Q: What does DFT (r2SCAN) give for trigonal Ge2SbGaTe5 in P3m1, No. 156?
A: The density of states within about 0.2 eV of the Fermi level is 0.224 states/eV per atom.